First-principles data

Crystal  Space group  System  Functional  Result
L12 LaPd3(111) surface  -  9.6 Å film  PBEsol  density of states within about 0.2 eV of the Fermi energy 0.344 states/eV per atom
Si5Sn  P3m1, #156  -  PBEsol  unit cell dimension a 3.972 Å; c-axis lattice parameter 9.745 Å
Si3Ge3N8  R-3m  -  GLLB-SC  mh* (harmonic average over directions) 0.868 m_0
AlC2Ti  R-3m, #166  -  PET-OMAD-S (machine-learned potential)  bulk modulus B0 255 GPa